hybrid DFT (HSE06) gives IrCu2Al4 (space group Cmmm) a volume of 14.4 Å³/atom.
PET-OMat-S (machine-learned potential) gives Nb3Si2 (space group P4/mbm) a volume of 16.1 Å³/atom.